Calculated properties

a slab model of the monoclinic HfO2 (111) surface (P21/c, free-standing, 2 cation layers) (bare) was studied in one-shot HSE06 on r2SCAN+rVV10 orbitals and geometries (remark: this method missed its lab check; the k-mesh can miss a band edge), where its bulk-referenced ionization potential (average of the two surfaces) equals 8.08 eV.
a vacuum-separated Hf0.5Zr0.5O2 (112) slab containing 8 cation planes and constructed from the tetragonal structure (space group P42/nmc) (indexed on a 3.6 × 3.6 × 5.2 Å cell, Hf and Zr in alternate planes, 2×1 cell, bare) was studied in r2SCAN+rVV10 (remark: not checked against measurements; it may have no barrier to the lower form; only metastable; the k-mesh can miss a band edge), where its two-surface average ionization energy (IE) equals 6.41 eV, its χ (mean of both faces) equals 2.36 eV and its theoretical bandgap energy (counting any surface states) equals 4.05 eV.
Within one-shot HSE06 on r2SCAN+rVV10 orbitals and geometries, a free-standing (001) film of 8 cation layers cut from antipolar orthorhombic (Pbca) ZrO2 (indexed on a 10.1 × 5.3 × 5.1 Å cell, bare) (remark: not checked against measurements; the k-mesh can miss a band edge) is found to have a two-surface average ionization energy (IE) of 7.75 eV, a χ (mean of both faces) of 2.67 eV and a theoretical bandgap energy (counting any surface states) of 5.08 eV.